Computed values

galena (PbS) [Fm-3m], +4.5% shear strain between [110] and [001] | DFT-LDA | lowest Γ-point phonon frequency excluding acoustic modes (imaginary reported as negative) 63.61 1/cm